Calculations on O vacancy with added H near the amorphous La₂O₃/amorphous SiO₂ interface (z = 1.6 Å into amorphous SiO₂, with z = 0 at interface 1) with HISS (remark: one site in one model; shallow levels aren't counted; the passivant doesn't stay bonded at the defect; the defect moves or rebonds away from this site; its depth differs with its charge) yield a stable charge with the Fermi level at the VBM of amorphous La2O3 of 3 e and a stable charge with the Fermi level at the CBM of amorphous La2O3 of -1 e.